Calculated properties

## wurtzite AlN [P63mc], Ti on Al's site, neutral, 1 unpaired electron
hybrid DFT (HSE06) results
Ti-N bond length (3 nearest N atoms): 1.99 Å
Ti–N stretching force constant for the 3 nearest N neighbors: 9.5 eV/Å²
4th shortest Ti–N interatomic distance: 2.04 Å
bond-stretching force constant k between Ti and its 4th closest N atom: 7.4 eV/Å²